First-principles data

- LaPtGe3 [P2/m]: DFT-r2SCAN ΔEf -0.75 eV atom⁻¹
- Cu3Au8Al2 [Cmmm]: DFT-r2SCAN ħω_p 7.14 eV, square root of the mean-square Fermi velocity 10.2 ×10⁵ m/s, ρ0 × λ 10.2 ×10⁻¹⁶ Ω m², minimum unscreened plasma frequency 6.72 eV, maximum Drude plasma frequency 7.39 eV, product of bulk resistivity and mean free path (ρ0λ) along the optimal axis 9.58 ×10⁻¹⁶ Ω m²
- Y2Ni4PtGe3 [P-4m2]: DFT-r2SCAN absorption cross section per particle volume (C_abs/V) for a small sphere immersed in water, 400 to 700 nm 23 μm²/μm³, absorption cross section per particle volume (C_abs/V) for a small sphere immersed in water, 700 to 1350 nm 6.3 μm²/μm³
- Pt6InSb [P4/mmm]: DFT-HSE06 theoretical bandgap energy 0.00 eV
- Cs4Dy3HoSe8 [R-3m]: DFT-HSE06 (remark: 4f levels left out) theoretical bandgap energy 2.56 eV
- CsLiCu2I4 [I222]: r2SCAN+rVV10 mean atomic volume 37.4 Å^3/atom
- KMnInF6 [P-31c]: r2SCAN+U shifted to the HSE06 gap optical absorption edge at 1 μm⁻¹ (direct transitions only) 5.83 eV, theoretical excess of the optical onset over the energy gap 1.50 eV, optical absorption edge at 10 μm⁻¹ (direct transitions only) 7.97 eV, direct contribution to the absorption coefficient at 589 nm 0.00 per μm, limiting efficiency of a 0.5-micrometre-thick solar cell based on the direct absorption spectrum 0.0 %
- Th6RuTe2 [P-62m]: r2SCAN+rVV10 electron occupation of the 6d subshell per thorium atom 2.9, barycentre of the filled part of the Th 6d band referenced to the Fermi energy -1.99 eV, electron occupation of the 5f subshell per thorium atom 0.5, barycentre of the filled part of the Th 5f band referenced to the Fermi energy -1.31 eV, electron occupation of the 4d subshell per ruthenium atom 7.2, barycentre of the filled part of the Ru 4d band referenced to the Fermi energy -2.53 eV